Simulation summary

According to r²SCAN+SOC, a Se_Te center (next to 1 Ag and 2 In) in AgIn5Te8 (P-42m) (1 in 16) (remark: doubtful: it includes the strain energy of another functional's geometry) has a ΔE_sub of -0.3 eV.
According to HSE06, a Zn_In center in Ba5Pt2In (Fmmm) (1 in 4) has a ΔE_sub of 0.9 eV.